Simulation summary

Be2PN3 in Cc by GGA-PBE => average volume per atom 8 A^3/atom